Compound & Space group & Case & Method & Result \\
\hline
barium lead selenide (BaPbSe2) & P6_3/mmc & - & HSE06 & lowest zone-center optical phonon frequency (negative if imaginary) 27.46 cm-1 \\
Mg4RbP2As & P4/mmm & uniaxial strain ∥ [100]: +3.6% & HSE06 & lowest zone-center optical phonon frequency (negative if imaginary) 15.55 cm-1 \\
strontium thallium oxide (SrTl2O2) & R-3m & - & LDA & lowest zone-center optical phonon frequency (negative if imaginary) 41.46 cm-1 \\
GaBNP & P3m1 & under 8 GPa pressure & PBEsol & lowest zone-center optical phonon frequency (negative if imaginary) 151.1 cm-1; average κL at 300 K 171.0 W m⁻¹ K⁻¹; phonon thermal conductivity perpendicular to the c-axis at 300 K 201.8 W m⁻¹ K⁻¹; κph ∥ c at 300 K 109.2 W m⁻¹ K⁻¹; orientation-averaged phonon thermal conductivity at 300 K for isotopically pure material 184.6 W m⁻¹ K⁻¹ \\